{"formula": "BiCaLi", "sg": "No. 62", "xc": "HSE06 hybrid DFT", "theoretical band gap Eg [eV]": 1.09}
{"formula": "Fe2Si", "sg": "No. 164", "xc": "r2SCAN meta-GGA", "volume [Å³ per atom]": 10.6}
{"formula": "LaF3", "sg": "P63cm", "measured": "LaF3 (P-3c1): cohesive energy = 6.13 eV per atom (heats of formation); LaF3 (phase not stated): density = 5.981 g/cm³ (single crystal, 111 K)", "xc": "r2SCAN meta-GGA", "theoretical density [g/cm3]": 5.95, "ΔE vs. competing phases [meV per atom]": -872, "cohesive energy [eV/atom]": 6.15}
{"formula": "O6PtUZn", "sg": "No. 149", "xc": "HSE06 hybrid DFT", "volume [Å³ per atom]": 12.1}
{"formula": "Nb3GeH", "sg": "P42/mmc", "xc": "r2SCAN meta-GGA", "electrical resistivity at 300 K [μΩ·cm]": 101.0}
{"formula": "CTi3Zn", "sg": "No. 221", "case": "wavelength: 633, thickness: 10", "xc": "DFT (PBEsol)", "minimum plasma energy over polarizations [eV]": 3.41, "middle principal plasma frequency normalised by the highest": 1, "optical reflectivity at a wavelength of 633 nm [%]": 50, "localized surface plasmon resonance quality factor −ε1/ε2 at 633 nm": 0.00, "L* value": 81, "CIELAB red–green component": -7}
{"formula": "HfZrS6", "sg": "Pm", "case": "carriers: electrons", "xc": "a calculation of masses (PBEsol's bands fitted to HSE06's, without spin-orbit coupling)", "remark": "or more", "HSE06 electron effective mass along the heaviest direction [m_e]": 50}
{"formula": "Al4Si9P3", "sg": "P-4m2", "xc": "PBEsol, quasi-harmonic to first order", "average linear thermal expansion coefficient at 300 K (PBEsol) [ppm/K]": 2.2, "mean linear CTE (300–1000 K, PBEsol) [ppm/K]": 3.2, "average Grüneisen parameter at 300 K (PBEsol)": 0.33, "PBEsol thermal pressure coefficient at 300 K [MPa/K]": 0.55}
{"formula": "B2O12W3", "sg": "No. 3", "xc": "r2SCAN meta-GGA", "theoretical density [g/cm3]": 5.10, "cohesive energy [eV/atom]": 6.48}
{"formula": "C3PtSr", "sg": "No. 191", "xc": "r2SCAN meta-GGA", "logarithmic average phonon frequency ω_log in r2SCAN [meV]": 47.4, "r2SCAN-calculated λ × mean-squared phonon energy [meV²]": 2975}
{"formula": "PaPbRh", "sg": "No. 216", "xc": "PET-MAD, quasi-harmonic to first order, on a structure that the potential relaxed and DFT didn't", "average linear thermal expansion coefficient at 300 K (machine-learning potential) [ppm/K]": 10.4, "linear thermal expansivity α averaged over 300–1000 K with a machine-learned force field [ppm/K]": 10.5, "MLIP-predicted mode-averaged Gruneisen parameter at T = 300 K": 2.15, "thermal pressure coefficient at 300 K from a machine-learning potential [MPa/K]": 3.59, "lattice thermal expansion coefficient (1/a)(da/dT) at 300 K with an ML potential [ppm/K]": 10.4, "αb (300 K, MLIP) [ppm/K]": 10.4}
{"formula": "As5InSi2Zn2", "sg": "No. 20", "xc": "r2SCAN+rVV10 with independent particles and HSE06's gap, at long wavelengths", "IPA birefringence Δn(0) in the static limit": 0.025, "n(0) (IPA)": 3.25}
{"formula": "Li2Pb2Te3", "sg": "P-3m1", "xc": "r2SCAN meta-GGA", "volume [Å³ per atom]": 30.3}
{"formula": "RbIn(CO3)2", "sg": "C2/c", "xc": "HSE06 hybrid DFT", "theoretical band gap Eg [eV]": 5.53}
{"formula": "Ca3AsBr3", "sg": "Pm-3m", "xc": "the Wannier-Mott model (on r2SCAN's masses and permittivity)", "exciton Bohr radius (Wannier-Mott model) [Å]": 12.5, "excitonic binding energy EB from the Mott–Wannier model [eV]": 0.124}
{"formula": "C4O5Zr", "sg": "No. 83", "xc": "r2SCAN meta-GGA", "electronic part of the relative permittivity (εel)": 3.52, "wavenumber of the lowest optical phonon at the Γ point [cm-1]": 34, "highest Γ-point phonon frequency including LO–TO splitting [cm-1]": 1872, "total width of the hyperbolic bands [cm-1]": 665, "lowest IR-active phonon frequency [cm-1]": 34}